Crystal, System, Method, Remark, net energy of relocating that O atom into the electrode [eV]
ferroelectric o-phase (Pca21) Hf0.5Zr0.5O2 (001) layer between two grounded Ti-terminated TiC (111) contacts, "8 cation planes thick, ordered alloy, rock-salt TiC strained to fit the film, abrupt single-domain model, polarization counted from cubic fluorite, polarized from bottom to top, with one O moved from the film's outermost layer into the electrode at the bottom interface, one per 79 Å², neutral cell", PBEsol on r²SCAN+rVV10 geometries, the same calculation in r2SCAN+rVV10 missed its lab check; an electrode reconstructed; the defect may be spread over several sites; the film became distorted at an interface, 1.00
"MFM capacitor at V = 0 (film: Pca21 HfO2 (001), both electrodes: Ru (0001))", "8 cation planes thick, hcp Ru strained to fit the film, abrupt single-domain model, polarization counted from cubic fluorite, polarized from bottom to top, with one O moved from the film's outermost layer into the electrode at the top interface, one per 79 Å², neutral cell", PBEsol with a finer k-mesh on r²SCAN+rVV10 geometries, the same calculation in r2SCAN+rVV10 missed its lab check; the electrode is strained by up to 6.4%, 4.17